Computed values

Within LAK on r²SCAN geometries, an O atom (bonded to 4 In; 2.61 Å from the defect) at interstitial H (charge +1; as a hydroxyl; nearest metals Zn at 2.4 Å, In at 2.6 Å, Zn at 2.7 Å, In at 2.7 Å and In at 2.8 Å) in indium zinc oxide (amorphous, 5 In per 1 Zn) (remark: such values missed their lab check; a learned potential made the glass) is found to have a ¹⁷O NMR quadrupolar coupling parameter C_Q of 3.38 MHz. HCOOH* → CHOH* + O* on Rh(111) precovered with 3.0 PF3/nm² (lateral cell area: 1.01 nm²) was studied in RPBE//rev-vdW-DF2 (remark: an adsorbed state may be short-lived; the barrier may be too high, as the path starts above the reactants' lowest state), where its reverse activation energy relative to the separately adsorbed products equals 0.75 eV. Sc on Si's site next to Si on C's site in 4H-SiC in P63mc (in its lowest form at each charge) was studied in DD-r²SCAN (remark: not checked against measurements), where its V_rel (q = +3, EF = VBM) equals 10.8 Å^3, its relaxation volume ΔV_rel of the +3 charge state, Fermi energy at the conduction band edge equals 12.3 Å^3, its gradient of formation energy against tensile biaxial strain, (001) plane, charge +3, p-type limit (EF at VBM) equals -251 meV/%, its minimum ∂E_form/∂ε over orientations, uniaxial tension along [100] with lateral relaxation, charge state +3, Fermi level at Ev equals -164 meV/% and its upper limit over orientations of the formation energy vs. tensile strain slope, uniaxial stress along [100], charge +3, Fermi energy at the valence band edge equals 27 meV/%. Within transition-state theory with Eckart tunneling on PBE0-D3(BJ)//ωB97X-D3(BJ), the gas-phase formation of AlH2(C2H5) and SiH3CH2CH3 from AlH(C2H5)2 and SiH4 via ligand exchange (remark: not checked against measurements) is found to have a common logarithm of the high-pressure limiting rate coefficient in cm³ molecule⁻¹ s⁻¹ at 100 °C of -24.9, a common logarithm of the high-pressure limiting rate coefficient in cm³ molecule⁻¹ s⁻¹ at 200 °C of -22.7, a common logarithm of the high-pressure limiting rate coefficient in cm³ molecule⁻¹ s⁻¹ at 300 °C of -21.1 and a common logarithm of the high-pressure limiting rate coefficient in cm³ molecule⁻¹ s⁻¹ at 400 °C of -20.0. perovskite CaTiO3 with 4 Na for Ca and 4 Ta for Ti in 8 formula units (one quasi-random cell, stress-free, space group P1, pseudocubic axes a ≤ b ≤ c) was studied in PBEsol (remark: not checked against measurements; the perovskite cell's tilts and polarity may come from its cation order; includes local shifts around the defects), where its mean Ti polar displacement along the a axis equals 0.002 angstrom, its mean Ti polar displacement along the b axis equals 0.031 angstrom and its mean Ti polar displacement ⟨uc⟩ equals 0.088 angstrom. The band of the skeletal bend at Hf bonded to five O (mixed with the Hf-O stretch of O bonded to C and two Hf; 2 modes per cell) at the reacting site after the step O-H* + Hf(OMe)4 → O-Hf(OMe)3* + MeOH on hydroxylated monoclinic HfO2(-111), with 2.3 terminal OH and 2.3 bridging OH per nm² (1.3 nm² cell) was studied in r²SCAN+rVV10 (remark: such values missed their lab check in r2SCAN+rVV10; the product may have lower forms; less sure, as it couples to atoms that were held), where its lowest harmonic frequency in the band equals 326 cm-1, its harmonic wave number of the uppermost mode in the band equals 345 cm-1 and its harmonic vibrational frequency for an electric field normal to the surface equals 334 cm-1. Within one-shot HSE06 on r²SCAN+rVV10 orbitals and geometries, an isolated TiO2(100) slab of 6 cation planes built from the α-PbO2-like Pbcn phase (reference cell for hkl: 4.5 × 5.5 × 4.9 Å, adsorbate loading per face: 3 H2O per 27 Å²) (remark: not checked against measurements; these methods wrongly put other TiO2 phases below rutile) is found to have a total energy minus the energies of bulk rutile (P42/mnm) and isolated H2O at 0 K of -77.0 meV per cation and an energy of the bulk counterpart above bulk rutile (P42/mnm) of -8.7 meV per cation. Within r2SCAN, O diffusion along the coincidence interface of Ir(111) with O-terminated α-quartz SiO2(0001) (near-coincidence 13:4 cell, rotated through 13.9°, SiO2 layer under -0.4% and -0.4% in-plane strain) (remark: this method missed its lab check; an idealized interface) is found to have an energy of substitutional O relative to the lowest-energy O configuration there of 0.13 eV. Vacancy-mediated Ga diffusion in niobium trialuminide in I4/mmm, no. 139 (substituting for Al, as a complex with a vacant Al site) was studied in r2SCAN, where its net atomic charge of Ga from Bader analysis, lowest-energy state equals -0.96 e, its magnetic moment of the gallium atom in the minimum-energy configuration equals 0 μB, its ΔV_rel (ground state) equals -3.0 Å^3, its shortest Ga–Al interatomic distance in the most stable configuration equals 2.66 angstrom and its shortest Ga–Nb interatomic distance in the most stable configuration equals 2.84 angstrom. Within r2SCAN, VAl3 in I4/mmm (D022 structure, in shear on (010) along [100], other stresses relaxed) is found to have a stiffness of the softest long-wavelength acoustic mode at a shear strain of 21% of 25.8 GPa. Within HSE06 on r²SCAN geometries, an O atom (bonded to 3 In; 3.23 Å from the defect) at an O vacancy with one H 2.4 Å away (charge -1; as H on metal; the missing O was bonded to 2 In, 1 Ga and 1 Zn; the metals nearest to the vacant site are In at 1.5 Å, In at 1.8 Å, Zn at 2.6 Å, Ga at 2.9 Å and Zn at 3.7 Å) in amorphous oxide with a metal composition of In:Ga:Zn = 5:1:3 (remark: such values missed their lab check; a learned potential made the glass; it may ionize in a larger cell; metals trap two of the electrons, and in HSE06 such forms are almost never as stable as charge +1) is found to have a ¹⁷O NMR quadrupolar coupling parameter C_Q of 5.30 MHz. Within r²SCAN+rVV10, an O atom (in CH3O; bonded to C, and to 2 Zr of the surface) of reacted SiMe3(OMe) (split into C3H9Si (on O) and CH3O (on Zr)) on pristine (-111) facet of m-ZrO2 (adsorbate coverage of 0.75 per nm²) (remark: other products may be lower) is found to have a r(O-C) of 1.41 angstrom, a shortest O(adsorbate)–Zr(surface) bond length of 2.14 angstrom, a longest O–Zr(surf) bond length of 2.44 angstrom and a height along the surface normal, measured from the adsorbate-free slab's topmost heavy atom of 0.2 angstrom. A freestanding [10-10]-oriented nanowire, 1.03 nm in diameter, of Pd2Al3 in P-3m1, no. 164 (38 atoms per unit cell, composition Al22Pd16) was studied in RPBE on rescaled r²SCAN geometries (remark: not checked against measurements), where its formation energy per atom relative to the bulk compound at 0 K (chemical potential of excess atoms taken from palladium metal) equals 0.511 eV per atom and its excess energy per unit nominal surface area at 0 K with metallic palladium as the reference for surplus atoms equals 1.28 J/m2. the elementary step Ir(acac)* + H* → Ir* + Hacac* on the Ir(211) surface (Hacac: acetylacetone (enol), acac: acetylacetonate) was studied in optB88-vdW//rev-vdW-DF2 (remark: the same calculation in rev-vdW-DF2 missed its lab check; the saddle is only one stage's, and another may be higher; DFT didn't follow the whole path), where its activation energy Ea (reference: reactants adsorbed separately) equals 1.34 eV. Within r²SCAN+rVV10, an O vacancy near the interface of orthorhombic HfO2(100) on amorphous SiO2 (5.8 Å into the orthorhombic HfO2 from interface 1, total charge 0, reaction: among the atoms of the O vacancy + H2, a step that breaks Hf-H and forms Hf-H and Hf-H) (remark: one path at one site in one model; a more direct path may be much lower; a doubtful saddle; no saddle lies above both ends; not checked against measurements) is found to have an Ea,rev of 0.88 eV. Within LAK on r²SCAN geometries, In2O3 (space group Ia-3) with 4.17% of the O atoms replaced by Br (1.9×10²¹ cm⁻³) (periodic charge-neutral doping, pristine r2SCAN lattice constants, SOC not included) (remark: not checked against measurements) is found to have a relative band velocity at EF (doped/undoped, with the dopant-array band-folding correction) of 0.99, a Fermi-surface spectral weight of the unfolded band of 93 %, a Br contribution to the band at the Fermi level of 2.1 % and a projection of the pristine host band onto the atom the dopant replaces, at the Fermi surface of 1.9 %. A Zn atom (bonded to 4 O; 2.88 Å from the defect) at an O vacancy (charge +2; the missing O was bonded to 2 In and 2 Zn; nearest metals Zn at 1.7 Å, In at 2.2 Å, In at 2.3 Å, Zn at 2.9 Å and Zn at 3.2 Å) in indium zinc oxide (amorphous, 1 In per 2 Zn) was studied in HSE06 on r²SCAN geometries (remark: such values missed their lab check; a learned potential made the glass), where its C_Q(⁶⁷Zn) equals 25.7 MHz. Within r2SCAN, Sc on Al's site in RhAl in Pm-3m is found to have a net Bader charge of scandium of 1.56 e, a magnetic moment on the Sc atom of 0 μB, a relaxation volume ΔV_rel of 6.3 Å^3, a shortest scandium-rhodium distance of 2.64 angstrom and a shortest scandium-aluminum distance of 2.99 angstrom. a normal Ge–Ge bond carrying 2 additional H atoms close to the interface of Ge(001) with nitrided GeO2 (z = 1.1 Å into Ge, with z = 0 at interface 2) was studied in HSE06 (remark: one site in one model; a metastable level; the passivant doesn't stay bonded at the defect; its depth differs with its charge; this method missed its lab check), where its trap energy ET − EV for the +2/+1 transition, referenced to the Ge valence band equals 0.63 eV. Within r²SCAN+rVV10, perovskite CaTiO3 with 1 Nd for Ca and 1 Al for Ti in 8 formula units (one quasi-random cell, stress-free, space group P1) (remark: not checked against measurements) is found to have an average Al–ligand bond length of 1.920 angstrom, a minimum Al bond distance d_min of 1.907 angstrom, an effective coordination number (ECN) of aluminum of 6, a maximum atomic displacement of Al relative to its ideal position of 0.01 angstrom and a maximum atomic displacement of O relative to its ideal position of 0.48 angstrom. polar orthorhombic HfO2 (space group 29) with cation-site Nd at 6.25% and compensating O vacancies on 1.56% of the O sublattice ((001) film, -2% biaxial strain, one Hf30Nd2O63 SQS) was studied in r²SCAN+rVV10, where its mean bond distance of Nd to its bonded neighbours equals 2.332 angstrom. Within rev-vdW-DF2, Al(acac)I2* on Al-terminated Ni2Al3(10-11) (acac: acetylacetonate) (remark: some starts fell apart, so it may be short-lived) is found to have a ΔE_ZPE,ads of -0.05 eV, a net charge of the adsorbed species by Bader analysis of -1.89 e, an adsorption-induced work function change at a coverage of one adsorbate per 1.93 nm² of -0.01 eV and a largest harmonic frequency of the adsorbed species of 3062 cm-1. Within ωB97M-V/C-PCM//B3LYP-D4, Ge–O bond cleavage in GeH(SiH3)2-OH (a cluster model of SiGe) by HF together with H3O⁺ in aqueous solution (3 additional explicit water molecules, 1 M preassociated etchant, associative pathway) (remark: this method missed its lab check; no saddle was found, so a constrained structure stands in for it) is found to have a Gibbs energy at 25 °C of the second transition state, where the germanium–oxygen bond breaks, referenced to infinitely separated reactants of 16.7 kJ/mol. BP:Se (F-43m, [Se] = 1.3×10²¹ cm⁻³, 3.12% of the P sublattice) (periodic charge-neutral doping, pristine r2SCAN lattice constants, SOC not included) was studied in TASK on r²SCAN geometries (remark: not checked against measurements), where its electron–dopant scattering potential (rms matrix element × cell volume) for states 0.69 Å⁻¹ apart and 0.04 eV from the band edge equals 7 eV Å³.